With rev-vdW-DF2, we obtain for a freestanding sheet of monoclinic SnPtSe₄ [C2/m] (1 layer) a mean nearest-neighbour (NN) spacing of 2.566 Å, a thickness t measured between outermost atomic centres of 3.040 Å, an a of 3.784 Å and a lattice constant b of 6.540 Å.

Calculations on a freestanding sheet of rhombohedral BeSiCTe [R3m] (3 layers) with PBE+D3(BJ) yield a mean nearest-neighbour (NN) spacing of 2.020 Å, a thickness t measured between outermost atomic centres of 16.02 Å and an average interlayer spacing of 6.269 Å.